| formula | case | functional | remark | result |
|---|---|---|---|---|
| amorphous SiO2 with 4.1 OH per nm² | reaction O-H* + Ru(tmm)(CO)3 → O-Ru(CO)3(tmm·H)* (Ru(tmm)(CO)3 = tricarbonyl(trimethylenemethane)ruthenium) at a full inhibitor layer of butyl(dimethylamino)dimethylsilane (bound by SiMe2(nBu)(NMe2) + H* → SiC6H15* + C2H7N; 2.1 per nm²), less one molecule per cell,, 1.45 nm² cell, gas at 10 Pa | transition-state theory on ωB97M-V//r2SCAN+rVV10 | not checked against measurements; from a constrained structure, not a true saddle; one patch of a glass that a learned potential made; the product can fall back, so it assumes a further step that takes 1 s; the slab has a lower form; with estimated vibrations | log10 of the net turnover frequency in s⁻¹ at 150 °C, neglecting competing reactions -10.3; log10 of the net turnover frequency in s⁻¹ at 250 °C, neglecting competing reactions -8.7; log10 of the net turnover frequency in s⁻¹ at 350 °C, neglecting competing reactions -8.9 |
| non-crystalline Al₂O₃ with 7.2 surface OH groups per square nanometer | reaction Mo(C6H6)2 → Mo(C6H6)* + C6H6 at a full inhibitor layer of aniline (bound by aniline + OH* → C6H6N* + H2O; 4.5 per nm²), less one molecule per cell,, 1.11 nm² slab cell, gas phase at 10 Pa | transition-state theory on r2SCAN+rVV10 | not checked against measurements; a structure isn't fully relaxed; from a constrained structure, not a true saddle; one patch of a glass that a learned potential made; the constraint may raise the top; the slab has a lower form; with estimated vibrations | log10 of the net turnover frequency in s⁻¹ at 150 °C, neglecting competing reactions -50.9; log10 of the net turnover frequency in s⁻¹ at 250 °C, neglecting competing reactions -41.0; log10 of the net turnover frequency in s⁻¹ at 350 °C, neglecting competing reactions -34.2 |
| bare W(110) | reaction Si(nBu)(OH)3 → C4H11O3Si* + H* (by O-H scission; Si(nBu)(OH)3 = butyltrihydroxysilane), 1.13 nm² cell, gas at 10 Pa | transition-state theory on optB88-vdW//r2SCAN+rVV10 | r2SCAN+rVV10 missed its lab check on sticking probabilities; the adsorbed molecule has a nearly broken bond; with estimated vibrations | log10 of the net turnover frequency in s⁻¹ at 150 °C, neglecting competing reactions 4.3; log10 of the net turnover frequency in s⁻¹ at 250 °C, neglecting competing reactions 4.3; log10 of the net turnover frequency in s⁻¹ at 350 °C, neglecting competing reactions 4.3; log10 of the net turnover frequency in s⁻¹ at 450 °C, neglecting competing reactions 4.2 |
| clean (0001) surface of ruthenium | reaction APTES → Si(OEt)2(C3H8N)* + OEt* (APTES = (3-aminopropyl)triethoxysilane), 1.01 nm² slab cell, gas phase at 10 Pa | transition-state theory on r2SCAN+rVV10 | this method missed its lab check on sticking probabilities; crowded by its periodic images; the product can fall back, so it assumes a further step that takes 1 s | log10 of the net turnover frequency in s⁻¹ at 150 °C, neglecting competing reactions 4.2; log10 of the net turnover frequency in s⁻¹ at 250 °C, neglecting competing reactions 4.1; log10 of the net turnover frequency in s⁻¹ at 350 °C, neglecting competing reactions 3.9; log10 of the net turnover frequency in s⁻¹ at 450 °C, neglecting competing reactions 3.5 |
| amorphous HfO2 with 6.7 OH per nm² | reaction O-H* + Ru(tmm)(CO)3 → O-Ru(CO)3(tmm·H)* (Ru(tmm)(CO)3 = tricarbonyl(trimethylenemethane)ruthenium) at a full inhibitor layer of butanethiol (bound by BuSH + OH* → C4H9S* + H2O; 3.3 per nm²), 1.19 nm² cell, gas at 10 Pa | transition-state theory on HSE06-D3(BJ)//r2SCAN+rVV10 | not checked against measurements; from a constrained structure, not a true saddle; one patch of a glass that a learned potential made; the product can fall back, so it assumes a further step that takes 1 s; the true top may be higher; with estimated vibrations | log10 of the net turnover frequency in s⁻¹ at 150 °C, neglecting competing reactions -27.8; log10 of the net turnover frequency in s⁻¹ at 250 °C, neglecting competing reactions -25.3; log10 of the net turnover frequency in s⁻¹ at 350 °C, neglecting competing reactions -23.5 |
| a-Si₃N₄ with 4.3 NH₂/nm² and 4.3 NH/nm² | reaction NH2* + Hthd → thd* + NH3 (Hthd = 2,2,6,6-tetramethyl-3,5-heptanedione (enol)), 2.33 nm² slab cell, gas phase at 10 Pa | transition-state theory on rev-vdW-DF2//r2SCAN+rVV10 | this method missed its lab check on sticking probabilities; a higher saddle may lie on the way; an upper limit; its edge-sharing tetrahedra may be unusually reactive; one patch of a glass that a learned potential made; the slab has a lower form | log10 of the net turnover frequency in s⁻¹ at 150 °C, neglecting competing reactions -6.5; log10 of the net turnover frequency in s⁻¹ at 250 °C, neglecting competing reactions -5.7; log10 of the net turnover frequency in s⁻¹ at 350 °C, neglecting competing reactions -5.1; log10 of the net turnover frequency in s⁻¹ at 450 °C, neglecting competing reactions -4.7 |
| bare TiN(100) | reaction Mo(C6H6)2 → C12H11Mo* + H* (by C-H scission, with the H going to the surface's N), 1.16 nm² cell, gas at 10 Pa | transition-state theory on rev-vdW-DF2//r2SCAN+rVV10 | this method missed its lab check on sticking probabilities; a structure isn't fully relaxed; the product can fall back, so it assumes a further step that takes 1 s; with estimated vibrations | log10 of the net turnover frequency in s⁻¹ at 150 °C, neglecting competing reactions -16.0; log10 of the net turnover frequency in s⁻¹ at 250 °C, neglecting competing reactions -15.5; log10 of the net turnover frequency in s⁻¹ at 350 °C, neglecting competing reactions -15.1; log10 of the net turnover frequency in s⁻¹ at 450 °C, neglecting competing reactions -14.8 |
| clean (110) surface of molybdenum | reaction MoO2Cl2 → MoO2Cl2* (between the inhibitors) at a full inhibitor layer of C6H6 (bound by C6H6 → C6H5* + ½ H2; 2.6 per nm²), 1.54 nm² slab cell, gas phase at 10 Pa | transition-state theory on optB88-vdW//r2SCAN+rVV10 | not checked against measurements; from a constrained structure, not a true saddle; the inhibitors move aside, over an unknown barrier; the product can fall back, so it assumes a further step that takes 1 s; the top may be a constrained point on the way into the layer; with estimated vibrations | log10 of the net turnover frequency in s⁻¹ at 250 °C, neglecting competing reactions 3.1; log10 of the net turnover frequency in s⁻¹ at 400 °C, neglecting competing reactions -0.7; log10 of the net turnover frequency in s⁻¹ at 550 °C, neglecting competing reactions -3.2 |